DFT results

hybrid DFT (HSE06) run on Na2TiNi2S4 (010) (space group C2/m, monoclinic), 7.0 Å thick film (remark: doubtful) finished: calculated minimum vertical band gap = 0.208 eV
OFR2 run on Ta2S (space group P4/nmm, tetragonal), 2D form, 1 monolayer finished: work function = 3.65 eV
HISS+SOC run on Ag2HgSnSe4 (space group Pmn21) finished: calculated largest spacing between adjacent energy levels near the Fermi level = 0.845 eV, calculated energy separation between the highest filled and lowest empty states = 0.845 eV
hybrid DFT (HSE06) run on ordered Mg0.5Zn0.5Te (110) (space group I-42d, tetragonal), 6.7 Å thick film finished: calculated energy band gap = 2.75 eV